Computed values

Crystal & Symmetry & System & Functional & Result \\
\hline
Ba₃Fe₂PtO₉ & C2/m, no. 12 & (001) surface plane, outermost layer Fe₂PtO₆, subsurface Ba₃O₃ and, on the other side, outermost layer Ba₃O₃, subsurface Fe₂PtO₆ & r²SCAN & mean E_surf 1.03 J m-2; mean tensile surface stress averaged over in-plane directions 1.5 N/m \\
Nd₃RuO₇ & Amm2, no. 38 & (110) surface plane, outermost layer half a layer of O, subsurface O and O & r²SCAN & mean E_surf 1.13 J m-2; energy of occupied surface states above the valence band maximum 0.76 eV; bulk CBM minus lowest unoccupied surface-state energy 0.11 eV; mean tensile surface stress averaged over in-plane directions 0.8 N/m \\
LaMnIrGe2 & I-4m2 & (001) surface, ending in La over Ge and, on the other side, ending in Ge over MnIr & r²SCAN & mean E_surf 1.39 J m-2; mean tensile surface stress averaged over in-plane directions 0.8 N/m \\
Zr₂NiPdCu₂In₂ & P-4m2, no. 115 & (100) surface plane, outermost layer ZrPdCuIn, subsurface ZrNiCuIn and, on the other side, outermost layer ZrNiCuIn, subsurface ZrPdCuIn & r²SCAN & mean E_surf 1.66 J m-2; mean tensile surface stress averaged over in-plane directions 1.9 N/m \\
MgHg₂CdSe₄ & I-42m, no. 121 & (110) surface plane, outermost layer Hg₂Se₂, subsurface MgCdSe₂ and, on the other side, outermost layer MgCdSe₂, subsurface Hg₂Se₂ & r²SCAN+rVV10 & mean E_surf 0.42 J m-2; mean tensile surface stress averaged over in-plane directions 0.3 N/m \\
auric oxide & Fdd2, no. 43 & (101) surface plane, outermost layer half a layer of AuO, subsurface O & r²SCAN & mean E_surf 1.03 J m-2; mean tensile surface stress averaged over in-plane directions 0.0 N/m \\
HoCuIn & P-62m, no. 189 & (11-21) surface plane, outermost layer 2 Cu, subsurface 2 Ho and, on the other side, outermost layer CuIn, subsurface Ho & r²SCAN & mean E_surf 1.22 J m-2; mean tensile surface stress averaged over in-plane directions 1.1 N/m \\
TiNbFe₄ & F-43m, no. 216 & (111) surface plane, outermost layer Ti, subsurface 3 Fe and, on the other side, outermost layer Fe, subsurface Nb & r²SCAN & mean E_surf 2.82 J m-2; mean tensile surface stress averaged over in-plane directions 1.8 N/m \\
tricopper silicide & Pm-3m, no. 221 & (100) surface plane, outermost layer CuSi, subsurface 2 Cu and, on the other side, outermost layer 2 Cu, subsurface CuSi & r²SCAN & mean E_surf 1.66 J m-2; mean tensile surface stress averaged over in-plane directions 1.4 N/m \\
C15 LaIr₂ & - & (110) surface plane, outermost layer Ir, subsurface LaIr and, on the other side, outermost layer LaIr, subsurface Ir & r²SCAN & mean E_surf 1.96 J m-2; mean tensile surface stress averaged over in-plane directions 1.5 N/m \\
Eu₂BiS₄ & Pnma, no. 62 & (100) surface plane, outermost layer Eu, subsurface S and, on the other side, outermost layer S, subsurface Eu & r²SCAN & mean E_surf 0.77 J m-2; mean tensile surface stress averaged over in-plane directions -0.5 N/m \\
Ag₂SnTe₃ & Imm2, no. 44 & (101) surface plane, outermost layer 2 Ag, subsurface Sn and, on the other side, outermost layer 3 Te, subsurface Sn & r²SCAN+rVV10 & mean E_surf 0.40 J m-2; mean tensile surface stress averaged over in-plane directions 0.3 N/m \\
A15 Nb₃Bi & - & (110) surface plane, outermost layer Bi, subsurface Nb and, on the other side, outermost layer Nb, subsurface Nb and Nb & r²SCAN & mean E_surf 1.85 J m-2; mean tensile surface stress averaged over in-plane directions 3.4 N/m \\
BiSb₃Te₆ & R3m, no. 160 & (0001) surface plane, outermost layer Te, subsurface Sb, Te, Sb, Te, Te and Sb and, on the other side, outermost layer Te, subsurface Bi & r²SCAN+rVV10 & mean E_surf 0.16 J m-2; cleavage energy 20.4 meV/Å^2; mean tensile surface stress averaged over in-plane directions 0.2 N/m \\
B2 PdBe & Pm-3m, no. 221 & (100) surface plane, outermost layer Be, subsurface Pd and, on the other side, outermost layer Pd, subsurface Be & r²SCAN & mean E_surf 2.06 J m-2; mean tensile surface stress averaged over in-plane directions 0.9 N/m \\
Hf₂GaSb₃ & P-4m2, no. 115 & (101) surface plane, outermost layer Sb, subsurface Ga and, on the other side, outermost layer Sb, subsurface Sb and 2 Hf & r²SCAN & mean E_surf 1.13 J m-2; mean tensile surface stress averaged over in-plane directions 1.4 N/m \\
BaNb₇O₉ & P4/mmm, no. 123 & (101) surface plane, outermost layer Nb₂O₂, subsurface NbO and, on the other side, outermost layer 2 O, subsurface Nb₂O₂ & r²SCAN & mean E_surf 1.86 J m-2; mean tensile surface stress averaged over in-plane directions 1.2 N/m \\
MgMnIn₄Se₈ & R3m, no. 160 & (01-12) surface plane, outermost layer MnInSe₂, subsurface 2 Se and, on the other side, outermost layer In, subsurface In₂Se₂ & r²SCAN+rVV10 & mean E_surf 0.66 J m-2; mean tensile surface stress averaged over in-plane directions 1.4 N/m \\
BaSr₃S₄ & P4/mmm, no. 123 & (111) surface plane, outermost layer BaS, subsurface SrS and, on the other side, outermost layer SrS, subsurface SrS and SrS & r²SCAN+rVV10 & mean E_surf 0.64 J m-2; energy of occupied surface states above the valence band maximum 0.39 eV; mean tensile surface stress averaged over in-plane directions 0.5 N/m \\
TbNi₄Au & F-43m, no. 216 & (110) surface plane, outermost layer 2 Ni, subsurface TbNi₂Au and, on the other side, outermost layer TbNi₂Au, subsurface 2 Ni & r²SCAN & mean E_surf 1.87 J m-2; mean tensile surface stress averaged over in-plane directions 1.8 N/m \\
orthorhombic copper germanide & - & (010) surface plane, outermost layer 2 Cu, subsurface CuGe and, on the other side, outermost layer CuGe, subsurface 2 Cu & r²SCAN & mean E_surf 1.29 J m-2; mean tensile surface stress averaged over in-plane directions 0.9 N/m \\
Ag₂CdSnTe₄ & I-42m, no. 121 & (110) surface plane, outermost layer CdSnTe₂, subsurface Ag₂Te₂ and, on the other side, outermost layer Ag₂Te₂, subsurface CdSnTe₂ & r²SCAN+rVV10 & mean E_surf 0.47 J m-2; mean tensile surface stress averaged over in-plane directions 0.6 N/m \\
In₅S₈ & F-43m, no. 216 & (111) surface plane, outermost layer half a layer of In, subsurface 3 S and, on the other side, outermost layer half a layer of In, subsurface In and 4 S & r²SCAN & mean E_surf 0.20 J m-2; mean tensile surface stress averaged over in-plane directions -0.2 N/m \\
ZnMn₂S₄ & Fd-3m, no. 227 & (111) surface plane, outermost layer Mn, subsurface Zn and, on the other side, outermost layer Zn, subsurface 3 S & r²SCAN & mean E_surf 0.68 J m-2; mean tensile surface stress averaged over in-plane directions -0.4 N/m \\